Simulation summary

an SnS-type monolayer of SnSe (at -2% strain along the armchair axis with the other axis held, in a form with the polar displacement turned along the zigzag axis, on the polar form's lattice) was studied in DFT-r2SCAN (remark: not checked against measurements), where its total energy minus that of the polar form equals 90.78 meV per 4-atom cell.